According to PBEsol, Bi_Mg (q = 0) in Na₃Mg₂BiO₆ (#12) (36-atom supercell, referenced to the pure elements) has a formation energy of 5.00 eV. At the LDA level, a neutral V vacancy (site 1 of 5) in V12Al3Sn (Pmmm) (32-atom cell, from the pure elements) (remark: doubtful: it includes the strain energy of another functional's geometry) shows a formation energy of 2.72 eV. According to MACE-MPA-0 (machine-learned potential), a neutral P-on-Rh antisite (4-fold site) in LaRh2P2 (I4/mmm) (30-atom cell, from the pure elements) has a formation energy of 1.91 eV. According to r2SCAN, a neutral F interstitial in Rb2TeO4 (I4/mmm) (35-atom cell, from the pure elements) has a formation energy of -0.10 eV. According to PBEsol, Cu_Ti (q = 0) (14-fold site) in Ti₂Ni₂Cu₂InAl (#115) (32-atom supercell, referenced to the pure elements) has a formation energy of 1.39 eV. According to PBEsol, a neutral Pt vacancy (10-fold site) in YPt5As (P4/mmm) (28-atom cell, from the pure elements) has a formation energy of 1.29 eV. At the PBEsol level, V_At (q = 0) (site 2 of 3) in ordered K₀.₈Na₀.₂At (#166) (30-atom supercell, referenced to the pure elements) shows a formation energy of 3.18 eV. At the optB88-vdW level, V_C (q = 0) (next to 3 Nb and 1 Si) in NbSiC₂ (#31) (32-atom supercell, referenced to the pure elements) (remark: doubtful: it includes the strain energy of another functional's geometry) shows a formation energy of 0.95 eV. According to PET-OMat-S (machine-learned potential), V_Zn (q = 0) (site 4 of 4) in ordered Sr₀.₂₅Ca₀.₇₅Zn₂ (#156) (36-atom supercell, referenced to the pure elements) has a formation energy of 0.92 eV. At the r2SCAN+rVV10 level, V_Sn (q = 0) (site 2 of 2) in ordered Si₀.₅Ge₀.₁Sn₀.₄ (#119) (30-atom supercell, referenced to the pure elements) (remark: doubtful: it includes the strain energy of another functional's geometry) shows a formation energy of 2.33 eV. According to HSE06, V_Bi (q = 0) in CsNa₂Bi (#59) (32-atom supercell, referenced to the pure elements) (remark: doubtful: it includes the strain energy of another functional's geometry) has a formation energy of 2.56 eV. According to LDA, V_Zr (q = 0) (next to 3 C) in Zr₃AlCN (#164) (36-atom supercell, referenced to the pure elements) (remark: doubtful: it includes the strain energy of another functional's geometry) has a formation energy of 6.00 eV. According to r2SCAN+SOC, Hᵢ (q = 0) in BaPd₂Al₅ (#71) (32-atom supercell, referenced to the pure elements) (remark: doubtful: it includes the strain energy of another functional's geometry) has a formation energy of -0.38 eV. At the HSE06 level, Hᵢ (q = 0) in Sc₆Al₂N (#225) (36-atom supercell, referenced to the pure elements) (remark: doubtful: it includes the strain energy of another functional's geometry) shows a formation energy of -0.60 eV. According to HSE06, Nᵢ (q = 0) in ScIn₆GaN₈ (#6) (32-atom supercell, referenced to the pure elements) has a formation energy of 2.00 eV. At the PBEsol level, V_O (q = 0) (6-fold site) in EuTa₂O₆ (#123) (36-atom supercell, referenced to the pure elements) shows a formation energy of 5.70 eV.